Calculated properties

Q: What does DFT-PBEsol give for Cs4BeSb2 (R-3m)?
A: The E_form is -0.36 eV/atom.

Q: What does RPA@r²SCAN give for Ni2In (Fd-3m)?
A: The E_form is -0.05 eV/atom.

Task: estimate the DFT-HSE06 result for AgAl₃NiPt (P4mm).
Answer: E_form -0.62 eV/atom

Q: What does r²SCAN+SOC give for AsPdS₄V₂ (P3̄m1)?
A: The E_form is -0.75 eV/atom.

Q: What does DFT-r2SCAN give for CsHHfF6 (P1) (remark: doubtful: it includes the strain energy of another functional's geometry)?
A: The E_form is -3.30 eV/atom.

Task: estimate the DFT (LDA) result for ordered Ga₀.₅Al₀.₅BP₂ (Pm).
Answer: E_form -0.22 eV/atom

Task: estimate the DFT-r2SCAN result for AlPdPt₂ (Fmmm).
Answer: E_form -0.71 eV/atom

Q: What does DFT-r2SCAN give for RbRhTe₂ (R3̄m)?
A: The E_form is -0.72 eV/atom.